According to r²SCAN+rVV10, a 3-atom Co cluster on bare wurtzite ZnO(10-10) (lowest form found, unreacted with the surface) (remark: this method missed its lab check; rests on an intact structure that is metastable against reacting with the surface; the reference is hcp Co, though this method puts fcc lower) has an energy per atom above the bulk-metal reference of 1.83 eV. According to r²SCAN+rVV10, a 3-atom Al cluster on α-cristobalite SiO2(101) with 2.4 OSiMe3 and 2.4 OH per nm² (lowest form found, unreacted with the surface) (remark: this method missed its lab check; may include a change of the surface itself; an atom lies within the surface; rests on an intact structure that is metastable against reacting with the surface) has an energy per atom above the bulk-metal reference of 2.12 eV and an E_b/n relative to isolated gas-phase atoms (positive = bound) of 1.62 eV. At the PBEsol level, a supported Mg_5 cluster on bare InP(110) (lowest form found, unreacted with the surface) (remark: the same calculation in r2SCAN+rVV10 missed its lab check; a larger cell may hold a lower, longer shape; the flat form isn't level) shows an energy per atom above the bulk-metal reference of 0.07 eV, an E_b/n relative to isolated gas-phase atoms (positive = bound) of 1.64 eV and a ΔE of fission into supported clusters of size 3 and 2 of 0.24 eV.